{"compound": "AlSbO4", "space_group": "I4_1md", "method": "r2SCAN", "ΔH_f [eV per atom]": -2.3}
{"compound": "ZrS4", "space_group": "P4/nbm", "method": "HSEsol", "computed energy gap [eV]": 1.2}